First-principles data

compound & symmetry & system & method & result \\
\hline
AlMgNO & Pca21 & substitutional Ga on the Al site (GaAl), dopant: Ga, 25% & HSE06 & lattice parameter a 5.543 Å; b-axis length 6.374 Å; unit-cell parameter c 5.094 Å; doped-site bond distance d_avg, averaged over the 4 nearest neighbours 1.929 Å; volumetric strain based on volume per atom 1.448 % \\
Pd2Pt9Sb & P4/mmm & substitutional Ag on the Pd site (AgPd), 1/8 substitution & r²SCAN & energy of substitution 0.06 eV \\
Ni3Mg2As & R-3m & substitutional Zn on the Ni site (ZnNi), 1/12 substitution & r²SCAN & lattice parameter a 5.005 Å; unit-cell parameter c 11.35 Å; doped-site bond distance d_avg, averaged over the 12 nearest neighbours 2.686 Å; volumetric strain based on volume per atom 1.859 % \\
Hg2Cd2SeTe2S & Cm & - & Stillinger-Weber (force field) & bulk modulus K 48 GPa \\